r2SCAN gives a Ga atom (bonded to 4 O; 2.91 Å from the defect) at interstitial H (charge -1; as H on metal; nearest metals Zn at 1.7 Å, In at 1.8 Å, Ga at 2.9 Å, Zn at 3.0 Å and In at 3.2 Å) in amorphous InGaZnO4 (remark: not checked against measurements; a learned potential made the glass; usually not the lowest form at this charge; includes a lasting rearrangement of the glass; without the cell's charged background, about 0.2 eV higher per unit of positive charge; with the core hole its sign may differ) an initial-state chemical shift of the Ga 1s binding energy from its mean in the defect-free film of -0.02 eV and an initial-state Ga 1s core-level binding energy shift relative to the same atom in the defect-free structure of -0.07 eV.